{"formula": "α-cristobalite SiO₂(101) surface with 4.9 single silanol groups per nm²", "case": "band of the Si-O stretch of OH bonded to Si (mixed with the motion of the slab's own bonds; 4 modes per cell) at the reacting site after the step In-O-H* + HfCl4 → In-O-HfCl3* + HCl (earlier: InMe3 binds at O-H and loses Me as CH4, then H2O replaces the grafted group's Me with OH, releasing CH4 (twice)), 1.6 nm² surface cell", "xc": "rev-vdW-DF2", "remark": "not checked against measurements; the product may have lower forms", "per-cell infrared absorption intensity for light polarized normal to the surface [km/mol]": 94}
{"formula": "amorphous InGaZnO4 with 6.9 OH per nm²", "case": "band of the rock of CH3 bonded to Al (2 modes per cell) at the reacting site after the step O-H* + O-AlMe2* → (O)2AlMe* + CH4 (earlier: AlMe3 monomer binds at O-H and loses Me as CH4), 1.2 nm² cell", "xc": "rev-vdW-DF2", "remark": "not checked against measurements; one small patch, and a learned potential made the glass; the product may have lower forms", "per-cell infrared absorption intensity for light polarized normal to the surface [km/mol]": 27}